According to BLYP, the (010) face of intermetallic TiCo6Al5 (Cmmm) (18.1-Å-thick slab) has a calculated band-gap energy of 0.00 eV.
According to HSE12, the (11-20) surface of CoPt2Pd (R-3m) (4.1 Å film) has a calculated band-gap energy of 0.00 eV.
At the HISS level, the (010) face of InAl2B2As5 (Cm) (3.8-Å-thick slab) shows a calculated band-gap energy of 2.20 eV.
At the LAK level, GeSiO4 (Pc) shows a calculated band-gap energy of 5.05 eV.